[r²SCAN] Ti2VIr (Ama2): average Bader volume per Ti atom = 10.6 Å³, average Bader volume per V atom = 12.4 Å³, average Bader volume per Ir atom = 26.0 Å³